indium zinc oxide (amorphous, 1 In per 2 Zn), O atom (bonded to 3 In; to 3 In and 1 Zn without the defect; 2.76 Å from the defect) at an O vacancy holding one H (charge -1; as H on metal; the missing O was bonded to 1 In and 3 Zn; nearest metals In at 1.9 Å, Zn at 1.9 Å, Zn at 2.3 Å, Zn at 2.4 Å and Zn at 3.6 Å)
functional: LAK on r2SCAN geometries
remark: such values missed their lab check; a learned potential made the glass; it may ionize in a larger cell; metals trap two of the electrons, and in HSE06 such forms are almost never as stable as charge +1
¹⁷O C_Q: 1.36 MHz